Simulation summary

PBEsol on r2SCAN+rVV10 geometries predicts that a polar Pca2_1 Hf0.5Zr0.5O2(001) slab between the Ti faces of two TiN(111) electrodes shorted together (8 cation planes thick, ordered alloy, rock-salt TiN strained to fit the film, abrupt single-domain model, polarization counted from cubic fluorite, polarized from bottom to top, with one O moved from the film's outermost layer into the electrode at the top interface, one per 79 Å², neutral cell) (remark: the same calculation in r2SCAN+rVV10 missed its lab check; an electrode reconstructed; the defect may be spread over several sites; the film became distorted at an interface) has a total-energy change for uptake of that oxygen atom by the electrode of 0.30 eV.
LDA on r2SCAN+rVV10 geometries gives an orthorhombic (Pca2_1) Hf0.5Zr0.5O2(001) ferroelectric capacitor with Cr(110) electrodes at zero bias (8 cation planes thick, ordered alloy, bcc Cr strained to fit the film, abrupt single-domain model, polarization counted from cubic fluorite, polarized from bottom to top, with one O moved from the film's outermost layer into the electrode at the top interface, one per 79 Å², neutral cell) (remark: the same calculation in r2SCAN+rVV10 missed its lab check; the electrode is strained by up to 5.4%) a total-energy change for uptake of that oxygen atom by the electrode of 2.48 eV.